Computed values

monoclinic Na2ZnSiO4 (Pc, monoclinic), biaxial ε∥ = -1.2%, (001) plane
functional: r2SCAN
remark: doubtful
reciprocal of the direction-averaged inverse hole effective mass: 2.981 mₑ

tetragonal CdF2 (P4_2/mnm, tetragonal), ε_biax = +2.4% in the (001) plane, all other strains zero
functional: PBEsol
remark: doubtful
reciprocal of the direction-averaged inverse hole effective mass: 1.488 mₑ
strain energy: 7.165 meV per atom

ScNiSb (F-43m), on the lattice of ScPtSb
functional: PBE
remark: doubtful: the gap is so narrow that the bands may be inverted
reciprocal of the direction-averaged inverse hole effective mass: 0.287 mₑ

rhombohedral NaY2FeO6 (R-3, rhombohedral), -1.5% uniaxial deformation along [0001]
functional: PBEsol
reciprocal of the direction-averaged inverse hole effective mass: 0.858 mₑ
largest single-site spin moment (m_max): 2.366 μ_B
strain energy: 1.352 meV per atom
uniaxial stress (+ tensile, − compressive): -2.138 GPa

InSe, nanosheet, uniaxially strained by +2% along a shortest lattice vector
functional: rSCAN
reciprocal of the direction-averaged inverse hole effective mass: 0.641 mₑ

rhombohedral Y4InN5 (R-3m, rhombohedral)
functional: PBEsol
reciprocal of the direction-averaged inverse hole effective mass: 0.446 mₑ
Hill-averaged shear modulus GH: 106.7 GPa
E_VRH: 265.2 GPa
single-crystal elastic constant C11: 331.2 GPa
single-crystal elastic constant C12: 99.59 GPa

TiO2-II, -1% uniaxial deformation along [010]
functional: PBEsol
reciprocal of the direction-averaged inverse hole effective mass: 2.056 mₑ
strain energy: 0.725 meV per atom
uniaxial stress (+ tensile, − compressive): -2.166 GPa
experiment: unstrained TiO2 (anatase, I41/amd): hole mass 0.8 m_e (298 K)

rhombohedral In2Ga2P3As (R3m, rhombohedral), -1.5% uniaxial deformation along [0001]
functional: r2SCAN
reciprocal of the direction-averaged inverse hole effective mass: 0.188 mₑ
strain energy: 2.281 meV per atom
uniaxial stress (+ tensile, − compressive): -2.043 GPa